Computed values

Crystal  Space group  Case  Functional  Result
NiAgCu2Al6  P3m1, No. 156  -  r2SCAN  average DOS within approximately ±0.4 eV of the Fermi level 0.244 states/eV per atom
La2Au4GaSi3  P-4m2, No. 115  -  TM  average DOS within approximately ±0.4 eV of the Fermi level 0.369 states/eV per atom
Mg5Zn4  I4/mmm, No. 139  substitutional cadmium impurity at the zinc site, 1 of 12 replaced  PBEsol  average DOS within approximately ±0.4 eV of the Fermi level 0.354 states/eV per atom
SnSi6C  P3m1, No. 156  neutral silicon vacancy (site 2 of 6), 32-atom simulation cell  WC  average DOS within approximately ±0.4 eV of the Fermi level 0.213 states/eV per atom
In5GaN4Sb2  Cm, No. 8  -  HSE06  average DOS within approximately ±0.4 eV of the Fermi level 0.097 states/eV per atom
LaYScGa2  F222  -  PBEsol  average DOS within approximately ±0.4 eV of the Fermi level 1.036 states/eV per atom; E_mix (ref. LaSc2Ga2 and LaY2Ga2, both I4/mmm) 10.35 meV per atom
Ru4Ir5Co3  P3m1, No. 156  substitutional copper impurity at the ruthenium site (site 1 of 4), 8.33% Cu doping  HSE06  average DOS within approximately ±0.4 eV of the Fermi level 0.641 states/eV per atom; spin polarization ratio near the Fermi energy 3.40 %; cell spin magnetic moment 20.56 μB; largest atomic spin magnetic moment 2.332 μB
Ta3Nb4N7  Amm2  Hf substituting for Nb (site 4 of 4), 25% Hf  mBEEF  average DOS within approximately ±0.4 eV of the Fermi level 0.237 states/eV per atom
ZrNb2Fe9  R-3m, No. 166  neutral nitrogen in an interstitial position, 36-atom simulation cell  PBEsol  average DOS within approximately ±0.4 eV of the Fermi level 1.190 states/eV per atom; spin polarization ratio near the Fermi energy -9.93 %; cell spin magnetic moment 26.59 μB; largest atomic spin magnetic moment 1.709 μB
V2Rh9Al  P4/mmm, No. 123  neutral antisite rhodium on the vanadium sublattice, 48-atom simulation cell  r2SCAN  average DOS within approximately ±0.4 eV of the Fermi level 0.812 states/eV per atom
YCuSi  P63/mmc  Ge substituting for Si, 1 in 8  LDA  average DOS within approximately ±0.4 eV of the Fermi level 0.465 states/eV per atom
Hf2Si  I4/mcm, No. 140  substitutional magnesium impurity at the silicon site, 1 of 8 replaced  r2SCAN  average DOS within approximately ±0.4 eV of the Fermi level 0.515 states/eV per atom
Mg4YAu5  P4/mmm  Cd substituting for Mg (next to 8 Au and 6 Mg), 1 in 16  r2SCAN  average DOS within approximately ±0.4 eV of the Fermi level 0.347 states/eV per atom
La2Ir4CuSi3  P-4m2, No. 115  neutral iridium vacancy (site 2 of 3), 30-atom simulation cell  HSE06  average DOS within approximately ±0.4 eV of the Fermi level 0.390 states/eV per atom
Nb2W8Mo  C2/m, No. 12  -  PBEsol  average DOS within approximately ±0.4 eV of the Fermi level 0.427 states/eV per atom
Ta2WVS8  P3m1  neutral Ta vacancy (site 2 of 2), 36-atom cell  N12  average DOS within approximately ±0.4 eV of the Fermi level 0.463 states/eV per atom; spin polarization ratio near the Fermi energy -9.76 %; largest atomic spin magnetic moment 0.795 μB
ZrAuGe2  C2/m, No. 12  -  PBEsol  average DOS within approximately ±0.4 eV of the Fermi level 0.438 states/eV per atom
TaNb2ReS8  Imm2, No. 44  neutral antisite rhenium on the sulfur sublattice (site 2 of 4), 24-atom simulation cell  r²SCAN+rVV10  average DOS within approximately ±0.4 eV of the Fermi level 0.317 states/eV per atom
Hf2ZrN  Pnna, No. 52  neutral nitrogen vacancy, 32-atom simulation cell  r2SCAN  average DOS within approximately ±0.4 eV of the Fermi level 0.587 states/eV per atom
CeNi2Al3  P6/mmm, No. 191  neutral cerium vacancy, 36-atom simulation cell  HSE06  average DOS within approximately ±0.4 eV of the Fermi level 0.609 states/eV per atom
Hf2Ta3Nb3C8  C2/m  Mn substituting for Hf, 1 in 4  HSE03  average DOS within approximately ±0.4 eV of the Fermi level 0.290 states/eV per atom; spin polarization ratio near the Fermi energy 8.19 %; cell spin magnetic moment 4.209 μB; largest atomic spin magnetic moment 3.939 μB
HfIrGe  P6_3mc, No. 186  neutral hafnium vacancy, 36-atom simulation cell  r²SCAN+SOC  average DOS within approximately ±0.4 eV of the Fermi level 0.545 states/eV per atom
Ru6ZnSi5  C2/m  Pb substituting for Si (site 1 of 3), 1 in 10  HSE03  average DOS within approximately ±0.4 eV of the Fermi level 0.201 states/eV per atom
ZnNi2Se4  I4_1/amd, No. 141  substitutional indium impurity at the zinc site, 1 of 4 replaced  OFR2  average DOS within approximately ±0.4 eV of the Fermi level 0.639 states/eV per atom
HfZr4CN4  I4mm, No. 107  substitutional lead impurity at the zirconium site (site 3 of 4), 1 of 20 replaced  r2SCAN  average DOS within approximately ±0.4 eV of the Fermi level 0.267 states/eV per atom
TiAl5  Cmmm, No. 65  neutral aluminum vacancy (site 1 of 3), 36-atom simulation cell  TM  average DOS within approximately ±0.4 eV of the Fermi level 0.576 states/eV per atom
Hf3Nb3TiC7  Cm, No. 8  -  r2SCAN  average DOS within approximately ±0.4 eV of the Fermi level 0.242 states/eV per atom
Ag9In5  P3m1  Al substituting for In (site 2 of 5), 20% Al  rVV10  average DOS within approximately ±0.4 eV of the Fermi level 0.322 states/eV per atom
Ca2Pt4GaSi3  P-4m2, No. 115  neutral silicon vacancy (4-fold site), 40-atom simulation cell  PBEsol  average DOS within approximately ±0.4 eV of the Fermi level 0.505 states/eV per atom
kotulskite (PdTe)  P63/mmc  Ge substituting for Te, 1 in 16  r²SCAN+rVV10  average DOS within approximately ±0.4 eV of the Fermi level 0.494 states/eV per atom
Ta2Si  I4/mcm, No. 140  substitutional titanium impurity at the silicon site, 1 of 8 replaced  r²SCAN+SOC  average DOS within approximately ±0.4 eV of the Fermi level 0.645 states/eV per atom
HfTaNbC3  P3m1, No. 156  neutral oxygen in an interstitial position, 48-atom simulation cell  PBEsol  average DOS within approximately ±0.4 eV of the Fermi level 0.372 states/eV per atom